Calculated properties

| crystal | space group | system | functional | remark | result |
|---|---|---|---|---|---|
| gillespite II (BaFeSi4O10) | - | - | r2SCAN+U and HSE06 | signs depend on the cell's orientation | piezoelectric stress coefficient (e14) 0.18 C/m²; piezoelectric stress coefficient (e25) 0.01 C/m²; piezoelectric stress coefficient (e36) -0.03 C/m² |
| Sr3CaMnO6 | #167 | T = 600 K | r2SCAN+U | - | median free path (heat carriers) 14 nm; median speed (heat carriers) 3.4 km/s; median lifetime (heat carriers) 3.3 ps |
| LaRu2GeN | #63 | - | r2SCAN | - | resistivity rise at 300 K 0.39 % per K; resistivity at 77 K 5.0 μΩ cm; resistivity of 8nm wire along best of three axes at 300 K 46 μΩ cm; current weighted mean free path at 300 K 5.2 nm; Drude lifetime at 300 K 11 fs; electronic thermal conductivity by Wiedemann Franz at 300 K 20 W/(m K) |
| Li2TeO3 (lithium tellurite) | #15 | T = 600 K | r2SCAN+rVV10 | - | median free path (heat carriers) 11 nm; median speed (heat carriers) 2.3 km/s; median lifetime (heat carriers) 4.9 ps |
| Rh2(SO4)3 (rhodium(III) sulfate) | #148 | p-type conduction | HSE06+SOC | The holes are so heavy that they may hop rather than move in bands, which the calculation assumes | Seebeck coefficient at 600 K (doping 1e+18 per cm³) 819 μV/K; Seebeck coefficient at 600 K (doping 1e+19 per cm³) 620 μV/K; Seebeck coefficient at 600 K (doping 1e+20 per cm³) 422 μV/K; Seebeck coefficient at 600 K (doping 1e+21 per cm³) 223 μV/K |
| InCr(BF4)F2 | #1 | - | r2SCAN+U and HSE06 | signs depend on the cell's orientation | piezoelectric strain coefficient (d11) -21.3 pC/N; piezoelectric strain coefficient (d12) 4.6 pC/N; piezoelectric strain coefficient (d13) 31.6 pC/N; piezoelectric strain coefficient (d14) 1.6 pC/N; piezoelectric strain coefficient (d15) -21.8 pC/N; piezoelectric strain coefficient (d16) 12.9 pC/N |
| SrAg2F8 | #97 | - | r2SCAN | - | elastic constant (C11) 37.6 GPa; elastic constant (C12) 29.2 GPa; elastic constant (C13) 25.0 GPa; elastic constant (C33) 63.2 GPa; elastic constant (C44) 12.8 GPa; elastic constant (C66) 18.7 GPa |
| Ca3(AsO4)2 (tricalcium arsenate) | #12 | - | r2SCAN | has imaginary modes | most imaginary phonon frequency -52 cm-1; highest phonon frequency 886 cm-1; highest longitudinal phonon frequency at gamma 886 cm-1 |
| MnGa2SeS3 | P1 | at 600 K | r2SCAN | - | frequency below which heat is carried in 100 nm grains (50%) 51 cm-1; frequency below which heat is carried in 100 nm grains (90%) 90 cm-1 |
| CaAgP | #189 | - | HSE06+SOC | - | undoped Seebeck coefficient (a, 300 K) -242 μV/K; undoped Seebeck coefficient (a, 600 K) -154 μV/K; undoped Seebeck coefficient (a, 900 K) -123 μV/K; undoped Seebeck coefficient (c, 300 K) 41 μV/K; undoped Seebeck coefficient (c, 600 K) 49 μV/K; undoped Seebeck coefficient (c, 900 K) 58 μV/K |
| CsB9H14 | P-1 | electrons | HSE06+SOC | - | highest power factor over relaxation time (300 K) 7.5 ×10¹⁰ W/(m K² s); highest power factor over relaxation time (600 K) 11 ×10¹⁰ W/(m K² s); highest power factor over relaxation time (900 K) 11 ×10¹⁰ W/(m K² s) |
| Cs3VO(CO3)(O2)2 | Cm | - | r2SCAN | - | elastic constant (C46) -1.0 GPa |